Simulation summary

PBEsol (partly with r2SCAN force constants) + T-matrix and Boltzmann transport run on 3C-SiC (#216), H dopant on a C site (H_C), neutral, off-center H, 1 unpaired electron, defect concentration 1×10²⁰ cm⁻³ (remark: the same calculation in r2SCAN missed its lab check; leaves out scattering by the defect's spin or reorientation; from a small supercell, whose images affect the defect strongly) finished: mean phonon-defect scattering rate from the mass change alone (2 THz) = 0.011 ns⁻¹, mean phonon-defect scattering rate from the mass change alone (3 THz) = 0.056 ns⁻¹, mean phonon-defect scattering rate from the mass change alone (4 THz) = 0.18 ns⁻¹, mean phonon-defect scattering rate from the mass change alone (6 THz) = 0.93 ns⁻¹, mean phonon-defect scattering rate from the mass change alone (8 THz) = 3.7 ns⁻¹, mean phonon-defect scattering rate from the mass change alone (12 THz) = 5.2 ns⁻¹
HSE06-D3//r2SCAN+rVV10 run on AlCl3/β-Si3N4(0001) with 6.0 NH2 and 6.0 NH per nm², molecularly adsorbed at 0.67 per nm² (remark: not checked against measurements) finished: adsorption energy (against half a free Al2Cl6 molecule) = -1.84 eV
LAK run on BaAu2Sn2 (#129), r2SCAN-optimized geometry finished: product ρλ of resistivity and mean free path (constant mean free path, along a) = 12.8 ×10⁻¹⁶ Ω m², product ρλ of resistivity and mean free path (constant mean free path, along c) = 31.4 ×10⁻¹⁶ Ω m², product ρλ of resistivity and mean free path (constant mean free path, from the conductivity's mean over directions) = 15.9 ×10⁻¹⁶ Ω m²
rev-vdW-DF2 run on bare α-Al2O3(0001), ordered monolayer of the thiol C12H26S (R-SH → RS* + H*, R = dodecyl, H* on a surface anion), 5.11 molecules per nm², 1 per cell (remark: this kind of calculation missed its lab check; such tilts were far too large) finished: tilt of the tails from the surface normal = 31 degrees
DD-RSH-CAM run on GaN, K dopant on a Ga site (K_Ga) finished: zero phonon line (electron capture at charge -1) = 1.62 eV, relaxation energy (electron capture at charge -1) = 0.74 eV, mean phonon energy (electron capture at charge -1) = 57 meV, lower bound on the Huang Rhys factor (electron capture at charge -1) = 13.1, classical barrier to nonradiative capture (electron capture at charge -1) = 0.26 eV, emission peak if radiative (electron capture at charge -1) = 0.88 eV
DFT-r2SCAN run on WC (#187), isolated [10-10] nanowire with a diameter of 0.46 nm, made, W4C4 per period, 8 atoms in total (remark: partly reconstructed from the ideal cut) finished: mean change in bond length on relaxing from the ideal cut = -0.6 %, largest distance between nuclei across the wire = 4.4 Å
optB88-vdW//rev-vdW-DF2 run on reaction Mo((CH3)3CN)2(N(CH3)2)2* → Mo((CH3)3CN)(N(CH3)2)2* + (CH3)3CN* on Mo(110) precovered with 4.6 H per nm², cell cross-section 1.75 nm^2 (remark: the same calculation in rev-vdW-DF2 missed its lab check on clean surfaces' barriers) finished: activation barrier from the adsorbed reactant = 0.49 eV, energy of the transition state relative to the gas-phase reactant = -4.13 eV, energy of the transition state less that on the clean surface, both relative to the gas = 0.11 eV
transition-state theory on r2SCAN+rVV10 run on clean (0001) facet of Ru, reaction [C2H3O2]* + Hf(OtBu)4 → OtBu* + [C2H3O2]Hf(OtBu)3* (Hf(OtBu)4 = tetrakis(tert-butoxo)hafnium) at a full inhibitor layer of acetic acid (bound by AcOH → C2H3O2* + ½ H2; 7.6 per nm²), surface cell area 1.57 nm², p = 10 Pa (remark: not checked against measurements; a surface atom is drawn up, over an unknown barrier; from a constrained structure, not a true saddle; the final products' energy is unknown; with estimated vibrations) finished: log10 of the net rate per site in s⁻¹, ignoring competing reactions (150 °C) = -78.5, log10 of the net rate per site in s⁻¹, ignoring competing reactions (250 °C) = -64.5, log10 of the net rate per site in s⁻¹, ignoring competing reactions (350 °C) = -55.0
r2SCAN+rVV10//rev-vdW-DF2 run on Co(CH3N(CH3)CH2CHN(CH3)CH3) adsorbed on Co(0001) (remark: the same calculation in rev-vdW-DF2 missed its lab check) finished: formation energy (against Co(s), CH4(g), NH3(g) and H2(g)) = 5.95 eV
r2SCAN with semicore states run on amorphous indium gallium zinc oxide with an atomic ratio of In:Ga:Zn = 1:2:1, O atom (bonded to 3 Ga at 1.84 to 1.93 Å) (the lower in coupling of 2 such), defect-free, melt-quenched sample 3 (remark: such values missed their lab check; a learned potential made the glass) finished: quadrupole coupling C_Q of ¹⁷O = 4.55 MHz
ωB97M-V//ωB97X-D3(BJ) run on the gas-phase dissociation Si(NHMe)⁺ → Si⁺ + NHMe (remark: not checked against measurements) finished: dissociation energy at 0 K = 5.64 eV
HSE06-D3(BJ)//r2SCAN+rVV10 run on amorphous SiO2 film surface with an areal OH density of 4.1/nm², reaction [CHO2]* + HfCl4 → Cl* + [CHO2]HfCl3 at a full inhibitor layer of HCOOH (bound by HCOOH + OH* → CHO2* + H2O; 4.1 per nm²), less one molecule per cell,, simulation cell cross-section 1.45 nm² (remark: not checked against measurements; an unconfirmed saddle; one patch of a glass that a learned potential made; the slab has a lower form) finished: transition-state energy (relative to the separated reactants) = -0.31 eV, activation barrier (from the adsorbed state) = 0.77 eV
DFT (LDA) run on rocksalt-structured ZnO with substitutional Ca at a cation fraction of 25%, zero stress, one Zn36Ca12O48 special quasirandom structure (SQS) (remark: not checked against measurements) finished: lattice constant a = 4.341 Å
DFT-r2SCAN run on amorphous InGaZnO4 of low density (5.24 g/cm³), O atom (bonded to 1 In, 1 Ga and 1 Zn; 3.40 Å from the defect) at an O vacancy (charge 0; the missing O was bonded to 2 Ga and 1 Zn; nearest metals Ga at 1.5 Å, Ga at 1.6 Å, Zn at 1.9 Å, Zn at 3.1 Å and Ga at 3.7 Å) (remark: not checked against measurements; a learned potential made the glass; with the core hole its sign may differ) finished: initial-state O 1s binding-energy shift (relative to its element's mean in the defect-free film) = -0.08 eV, initial-state O 1s binding-energy shift (relative to the same atom without the defect) = -0.03 eV
ωB97M-V//ωB97X-D3(BJ) run on the gas-phase dissociation RhOCl2⁺ → RhOCl + Cl⁺ (remark: not checked against measurements; a ground state's spin is unsure) finished: dissociation energy at 0 K = 5.00 eV
rev-vdW-DF2//r2SCAN+rVV10 run on β phase of the clean GaAs(001)-c(4×4) surface, reaction PH2C(CH3)3(g) → PHC(CH3)3* + H* (dissociative adsorption) at the two atoms of one dimer (bare As and bare As), for the centre dimer of a block in a cell of 1.28 nm² (remark: not checked against measurements; other bonds change too) finished: reaction energy (from the separated reactants to the product) = 0.91 eV
ωB97X-D3(BJ) run on gaseous HCNH⁻, singlet, anion of: iminomethyl radical finished: C-H bond length = 1.133 Å, C-N distance = 1.304 Å, N-H bond length = 1.025 Å
r2SCAN+rVV10 run on Cu_2 cluster on 1L-MoS2, lowest-energy 2D structure, lying flat finished: shortest Cu-Cu distance within the cluster = 2.32 Å, shortest distance to a surface S atom = 2.25 Å, net Bader charge on the cluster = 0.53 e, net Hirshfeld spin moment on the cluster = 0.0 μB, adhesion energy against the free cluster frozen in this shape (positive if bound) = 1.87 eV
DFT-HSE06 run on a-Ga-Zn-O (Ga:Zn = 2:1) containing an O_i defect, site that forms a peroxide in charge state 0, with one O bonded to Ga at 1.86 and 1.92 Å and the other to Ga at 2.04 Å and Zn at 2.11 Å (remark: a learned potential made the glass; not checked against measurements, and a related check on crystals missed; the RPA puts such levels lower in energy; one site in one model) finished: transition level below conduction band (0/-2) = 1.79 eV
HSE06 (relaxed in HSE06) run on interstitial H in amorphous In-Ga-Zn oxide (In:Ga:Zn = 1:4:1), 174-atom sample no. 7 (remark: a learned potential made the glass; the activation energy is too high, to judge by measurements) finished: long-range migration barrier from the deepest site (charge +1) = 1.30 eV
r2SCAN+rVV10 run on substrate-free HfO2 film with a thickness of 8 cation layers, cut parallel to the (110) plane of the polar Pca21 crystal, polar axis: c, biaxial strain: -3%, adsorbates: none (remark: not checked against measurements; it may have no barrier to the lower form; only metastable) finished: mean cation Bader charge in cation layer 1 (counted from the surface, mean of both faces) = 2.57 e, mean cation Bader charge in cation layer 2 (counted from the surface, mean of both faces) = 2.63 e, mean cation Bader charge in cation layer 3 (counted from the surface, mean of both faces) = 2.65 e, mean cation Bader charge in cation layer 4 (counted from the surface, mean of both faces) = 2.65 e
ωB97M-V//ωB97X-D3(BJ) run on gas-phase dissociation Bi(NMe2)3⁻ → Bi(NMe2)2⁻ + NMe2 (remark: not checked against measurements) finished: dissociation energy at 0 K = 0.73 eV
PBEsol on rescaled r2SCAN geometries run on NiAl (#221), free-standing (111) nanofilm (thickness 1.07 nm), 13 atomic planes, Al termination on each side, ordered Cl adsorption on the top surface at 7.1 atoms nm⁻² (remark: this method missed its lab check on elements' work functions) finished: work function (mean of the top and bottom faces) = 5.35 eV
binary-encounter-Bethe (BEB) theory on Hartree-Fock orbitals with an ωB97M-V threshold run on gaseous TaOI, name: iodooxotantalum (remark: not checked against measurements; Hartree-Fock's electronic state may differ from DFT's; a ground state's spin is unsure) finished: total electron-impact ionization cross section at 8 eV = 0.0138 Å², total electron-impact ionization cross section at 10 eV = 0.351 Å², total electron-impact ionization cross section at 12 eV = 1.17 Å², total electron-impact ionization cross section at 15 eV = 3.06 Å², total electron-impact ionization cross section at 20 eV = 5.85 Å², total electron-impact ionization cross section at 30 eV = 8.94 Å²
transition-state theory on r2SCAN+rVV10 run on Ir/Ir(100), single adatom at a close-packed step (remark: this method missed its lab check on barriers) finished: rate per path of descending the step by a hop (25 °C) = 1.7e-13 s⁻¹, rate per path of descending the step by a hop (100 °C) = 1.9e-08 s⁻¹, rate per path of descending the step by a hop (250 °C) = 0.011 s⁻¹, rate per path of descending the step by a hop (400 °C) = 17 s⁻¹
DFT-HSE06 run on O vacancy with 2 N in place of 2 O beside it near the interface of amorphous SiO2 on amorphous InGaZnO4, 1.2 Å deep in a-InGaZnO4, measured from interface 2 (remark: one site in one model; one charge is only metastable; the glass itself may hold the carrier; this method missed its lab check) finished: transition level above valence band of amorphous InGaZnO4 (0/-1) = 3.47 eV, transition level above valence band of amorphous InGaZnO4 (0/-2) = 2.93 eV
transition-state theory on rev-vdW-DF2//r2SCAN+rVV10 run on clean TiN(100), reaction RuCp2 → C10H9Ru* + H* (by C-H scission, on the surface's metal atoms; RuCp2 = bis(cyclopentadienyl)ruthenium) at a full inhibitor layer of aniline (bound by aniline → C6H6N* + ½ H2; 4.5 per nm²), less one molecule per cell,, surface cell area 1.78 nm², p = 10 Pa (remark: not checked against measurements; an unconfirmed saddle; other bonds change too; with estimated vibrations) finished: log10 of the reverse rate constant in s⁻¹ (250 °C) = 11.0
DFT-r2SCAN run on anatase TiO2 (I41/amd), interstitial Pd finished: Bader charge of the Pd atom (defect charge +4) = 1.42 e, Bader charge of the Pd atom (defect charge +2) = 0.84 e, Bader charge of the Pd atom (defect charge +1) = 0.56 e, Bader charge of the Pd atom (defect charge 0) = 0.26 e
r2SCAN+rVV10 run on a free-standing (112) film of 8 cation layers cut from tetragonal (P42/nmc) ZrO2, indexed on a 3.6 × 3.6 × 5.2 Å cell, with 3 HF taken up on each face per 37 Å² cell (remark: not checked against measurements; it may have no barrier to the lower form; only metastable) finished: mean bond length of OH bound to 3 cations (at the surface) = 2.31 Å, mean Bader charge of OH bound to 3 cations (at the surface) = -0.68 e, mean bond length of H2O bound to 1 cation (at the surface) = 2.28 Å, mean Bader charge of H2O bound to 1 cation (at the surface) = 0.05 e
LAK + defect scattering theory run on Al3Nb (#139), Cu dopant on an Al site (Cu_Al), Al(4d) site in the D0_22 phase (remark: not checked against measurements; only the initial slope, as a whole at.% may add far less) finished: residual resistivity in the dilute limit (averaged over directions) = 89.2 μΩ cm per at.%
LAK run on Ta2CrB2 (#127), r2SCAN-optimized geometry finished: product ρλ of resistivity and mean free path (constant mean free path, along a) = 33.0 ×10⁻¹⁶ Ω m², product ρλ of resistivity and mean free path (constant mean free path, along c) = 23.9 ×10⁻¹⁶ Ω m², product ρλ of resistivity and mean free path (constant mean free path, from the conductivity's mean over directions) = 29.3 ×10⁻¹⁶ Ω m²
r2SCAN on r2SCAN+rVV10 geometries run on a-SiC:H with 42 at.% H (modeled as Si40C44H60), reaction Si-CH3 + H2O → Si-OH + CH4 of one molecule with one Si-CH3 bond, at one representative 1.88 Å Si–C bond, attacked Si coordinated by 1 H and 3 C, leaving C by 3 H and 1 Si at 109°, 111° and 115° to that bond (remark: barely checked against measurements; the glass is a bond-switching model; probably about 0.2 eV too low, to judge by coupled cluster on molecules) finished: transition-state energy (relative to the free gas and the empty glass) = 2.55 eV, activation barrier (from the molecule's lowest state beside the bond) = 2.34 eV